Simulation summary

DFT-LDA predicts that wurtzite GaN with Sr on 25% of the cation sites and Zr on 25% of the cation sites (stress-free, one quasi-random Ga24Sr12Zr12N48 cell) (remark: not checked against measurements) has an electromechanical coupling kt² of 11.7 %.
r2SCAN+rVV10 gives columnar-ordered Sc-substituted wurtzite AlN (Sc on 33.3% of cation sites, filled columns parallel to the c axis) (σ = 0, Al₃₂Sc₁₆N₄₈ supercell) (remark: this method missed its lab check) an electromechanical coupling kt² of 18.7 %.
HSE06 hybrid DFT gives wurtzite GaN with Mg on 8.33% of the cation sites and Nb on 4.17% of the cation sites (stress-free, one quasi-random Ga42Mg4Nb2N48 cell) (remark: not checked against measurements) an electromechanical coupling kt² of 2.3 %.
r2SCAN meta-GGA gives wurtzite AlN with 33.3% Sc on the cation sublattice (0 GPa, Al₃₂Sc₁₆N₄₈ quasirandom supercell, single configuration) (remark: the same calculation in r2SCAN+rVV10 missed its lab check) an electromechanical coupling kt² of 19.3 %.